Crystal; Symmetry; System; Method; Remark; Specific surface energy [J/m^2]
Sc₅SnTe₅(100) surface; C2/m, #12; 18.4 Å thick layer; SOGGA; doubtful: it includes the strain energy of another functional's geometry; 1.13
Mg₂YAs₂(11-20) surface; P-3m1, #164; 10.7 Å thick layer; PET-MAD-S 1.6 (machine-learned potential); -; 0.92
Al₂SiSe(110) surface; I-42d, #122; 8.0 Å thick layer; HSE06; doubtful: it includes the strain energy of another functional's geometry; 0.75
CsBr3; R-3m; (11-20) surface, 12.8 Å film; PET-MAD-S 1.6 (machine-learned potential); -; 0.09
MgAg₅Ga₆(010) surface; C2/m, #12; 13.2 Å thick layer; r2SCAN+D3(BJ)-ATM; -; 0.91
InAlPSb; P21/m; (001) surface, 9.7 Å film; r2SCAN+SOC; -; 0.30
MgZrRh(100) surface; P4/nmm, #129; 13.0 Å thick layer; HSE06; doubtful: it includes the strain energy of another functional's geometry; 1.83
Ti2Ni2AlBi; I-42d; (110) surface, 4.1 Å film; HSE06; doubtful: it includes the strain energy of another functional's geometry; 1.71
NiAu₄Ag(110) surface; P4/mmm, #123; 8.1 Å thick layer; HSE06; doubtful: it includes the strain energy of another functional's geometry; 1.10
M-YTaO4; C2/c; (110) surface, 9.5 Å film; PET-OMat-S (machine-learned potential); -; 1.02
Ta₆Ru₅Rh(110) surface; C2/m, #12; 8.1 Å thick layer; MS1; doubtful: it includes the strain energy of another functional's geometry; 3.21
Li2SnF6; P42/mnm; (001) surface, 18.4 Å film; HSE06; -; 0.22
Ti₅CrRh₄(110) surface; P4/mmm, #123; 6.3 Å thick layer; PBEsol; -; 2.27
Y₇Pt₂Se₂(010) surface; Imm2, #44; 22.6 Å thick layer; r2SCAN; -; 1.48
RaGaAs; P3m1; (11-20) surface, 6.5 Å film; HISS; doubtful: it includes the strain energy of another functional's geometry; 0.39
rubidium copper trichloride(100) surface; I4/mcm, #140; 3.5 Å thick layer; r2SCAN; -; 0.17
Hf₂MoPtSi₂(010) surface; Pmc2₁, #26; 15.4 Å thick layer; r2SCAN+SOC; -; 2.41
SrAu₂AgAl₂(11-20) surface; P-3m1, #164; 8.8 Å thick layer; PET-OMat-S (machine-learned potential); -; 0.84
SrZrPt₂(110) surface; P4/mmm, #123; 4.8 Å thick layer; rMS-RPBEl; doubtful: it includes the strain energy of another functional's geometry; 0.82
Fe8Pt; I4/mmm; (100) surface, 8.6 Å film; MEAM (force field); -; 2.50
W₂MoN₃(11-20) surface; P-6m2, #187; 4.3 Å thick layer; PET-MAD-S 1.6 (machine-learned potential); -; 2.31
Heusler ScPd₂Al(110) surface; -; 4.5 Å thick layer; r2SCAN; -; 1.30
Ru2CuAl3; Pmma; (001) surface, 12.6 Å film; r2SCAN+SOC; -; 1.51
Pt₂Ga₂Al(11-20) surface; P-3m1, #164; 12.7 Å thick layer; PBEsol; -; 1.32